DFT results

Compound	System	Functional	Remark	1D anharmonic fundamental frequency along this mode [1/cm]	ν_anh(0→2) [1/cm]	Anharmonic fundamental wavenumber with deuterium substituted for hydrogen [1/cm]	Anharmonic H/D frequency ratio	Relative frequency shift due to anharmonicity Δν_anh/ν_harm [%]
zircon-type hafnium orthosilicate	Ti_Hf-H_i, charge 0, C1 symmetry, local vibrational mode: the highest of 3, mainly a stretch of O-H	DFT-r2SCAN	the neighbours' giving way would lower it by roughly 2%	3173	6099	2356	1.347	-6.7